Simulation summary

formula	symmetry	system	theory	remark	result	measured
Cu₂GeSTe₂	Cm, No. 8	-	r2SCAN meta-GGA	-	volume per atom 24 Å3/atom	-
orthorhombic copper germanium selenide	-	-	mBEEF	doubtful: it includes the strain energy of another functional's geometry	enthalpy of formation -0.2 eV atom⁻¹	formation enthalpy -174.5 kJ/mol, or -0.3014 eV/atom (298 K, EMF)
HfRuZr₄	P4/mmm, No. 123	-	TM	-	volume per atom 21 Å3/atom	-
MgTaAu2	Pmmm	-	DFT (PBEsol)	-	D(E) averaged from about 0.2 eV below to about 0.2 eV above EF 0.565 states/eV per atom; mean carrier speed at the Fermi energy 6.644 10⁵ m/s; shear modulus (VRH average) 51.67 GPa; Young's modulus (Voigt–Reuss–Hill average) 137.7 GPa; direction-averaged Drude plasma frequency 6.812 eV; orientation-averaged ρλ product 8.066 10⁻¹⁶ Ω m²	-
ZnAl2Se4	P-42m	+1.5% uniaxial strain along [110], other dimensions held	EV93	-	relative permittivity εr (electronic contribution, averaged over directions) 5.711; n∞ (orientational average) 2.390	-
ZrS2Br2	C2/m	+2% biaxial strain in the (001) plane	r²SCAN+D3(BJ)	without LO-TO splitting	highest Γ-point phonon frequency 555 cm-1	-
Au₃Pd	Pmm2, No. 25	-	r2SCAN meta-GGA	-	volume per atom 17 Å3/atom	-
BiIn₄Sb₃	P-43m, No. 215	uniaxial [001] strain of +2.4%	DFT-LDA	-	wavenumber of the lowest-lying optical phonon at the Brillouin zone centre (negative if imaginary) 31.14 cm-1	-